First-principles data

1. neutral Ar atom interacting with a neutral Mn atom in vacuum, spin-polarized (unrestricted), lowest state found: scalar-relativistic Hartree-Fock (remark: unlike r2SCAN's) difference between the numbers of majority- and minority-spin electrons at 1.2 Å 5, difference between the numbers of majority- and minority-spin electrons at 1.3 Å 5, difference between the numbers of majority- and minority-spin electrons at 1.4 Å 5, difference between the numbers of majority- and minority-spin electrons at 1.5 Å 5
2. diamond cubic elemental silicon (space group Fd-3m), defect pair of substitutional Al and substitutional Ga (AlSi–GaSi), most favourable atomic arrangement for each defect charge: DD-r²SCAN defect relaxation volume for q = 0 9.9 Å3, biaxial strain coefficient of the formation energy, (001) plane, tensile strain positive, charge state q = 0 -78 meV/%, strain sensitivity of the defect formation energy under [110] uniaxial tensile stress, signed minimum over orientations (q = 0) -81 meV/%, strain sensitivity of the defect formation energy under [110] uniaxial tensile stress, signed maximum over orientations (q = 0) 9 meV/%
3. InGaZnO4 in the amorphous phase, O atom (bonded to 2 In and 2 Zn at 1.96 to 2.25 Å), quenched sample no. 8, free of defects: HSE06 on r²SCAN geometries (remark: such values missed their lab check; a learned potential made the glass) oxygen-17 quadrupolar coupling C_Q 1.39 MHz
4. gas-phase dissociative ionization e⁻ + Hguan → guan + H⁺ + 2 e⁻, parent molecule: N,N'-diisopropyl-N'',N''-dimethylguanidine, guan: the neutral radical of the N,N'-diisopropyl-2-dimethylamidoguanidinato ligand: r²SCAN-D4//ωB97X-D3(BJ) thermodynamic threshold (T = 0 K) 17.50 eV
5. *CH2NH2 → *CH2NH + *H on Mo3Si(110) (Si-terminated): RPBE//rev-vdW-DF2 (remark: not checked against measurements) reaction energy with each species adsorbed separately 0.54 eV
6. Al(111) whose terrace holds 0.9 I atoms per nm², etch step *AlI + *I → AlI2(g) (the Al is an adatom, and takes I from the terrace), 1.10 nm² surface cell: rev-vdW-DF2//r²SCAN+rVV10 (remark: not checked against measurements; the saddle may be that of another motion) reaction barrier 0.01 eV, activation energy of the reverse reaction, measured from the adsorbed products 0.28 eV
7. calcium difluoride (space group Fm-3m), substitutional Y on the Ca site (YCa), Δμi = 0 for all elements, relative to the elemental phases: rev-vdW-DF2 with HSE06 band edges (remark: not checked against measurements) formation energy with the Fermi level at midgap -1.62 eV, q minimizing the formation energy E_f(q) at EF = Eg/2 above the VBM 1 e
8. bare (010) face of beta-phase Ga2O3, reaction Ga* + SiF4(g) → [1 Si in Ga's place, with 1 F adsorbed]* + GaF3(g) at a top Ga atom (originally bonded to 3 O), 1.37 nm² surface cell: HSE06-D3(BJ)//r²SCAN+rVV10 (remark: not checked against measurements; the surface is metastable, as it has a lower form) conversion energy ΔE_conv 0.17 eV
9. Si-Si cleavage step of SiGe etching by aqueous HF (modeled with the SiH2(OH)-Si(GeH3)3 cluster), 3 additional explicit water molecules, 1 M etchant, associative mechanism: PBE0-D3(BJ)/SMD//B3LYP-D4 (remark: this method missed its lab check) product-complex free energy at 25 °C, referenced to the free reactants -65.9 kJ/mol
10. CCCC(a) → CCC(a) + C(a), CoSi2(111), Si termination: r²SCAN+rVV10//rev-vdW-DF2 (remark: the same calculation in rev-vdW-DF2 missed its lab check; the surface itself rearranges; the saddle has no imaginary mode on a rigid slab) Ea from the adsorbed reactant 1.90 eV
11. amorphous In-Ga oxide (In:Ga = 3:1), O atom (bonded to 2 In and 1 Ga at 1.84 to 2.18 Å), defect-free, quenched sample 3: HSE06 on r²SCAN geometries (remark: such values missed their lab check; a learned potential made the glass) oxygen-17 quadrupolar coupling C_Q 4.86 MHz
12. amorphous Al2O3 with 7.2 OH per nm², reaction O-H* + Mo(MeCp)(CO)2(NO) → O-Mo(CO)2(NO)* + MeCpH (Mo(MeCp)(CO)2(NO) = dicarbonyl(methylcyclopentadienyl)(nitrosyl)molybdenum) at a full inhibitor layer of acetylacetone (enol) (bound by Hacac + OH* → C5H7O2* + H2O; 3.6 per nm²), less one molecule per cell,, 1.11 nm² cell: ωB97M-V//r²SCAN+rVV10 (remark: not checked against measurements; one patch of a glass that a learned potential made; the slab has a lower form) transition-state energy referenced to the reactants at infinite separation 1.35 eV, transition-state energy relative to the adsorbed state 2.09 eV, change in transition-state energy due to the inhibitor (inhibited − uninhibited, most favorable site on each) 0.73 eV, ΔE_rxn (separated reactants → adsorbed products) 0.77 eV, reaction energy between isolated reactants and isolated products 1.09 eV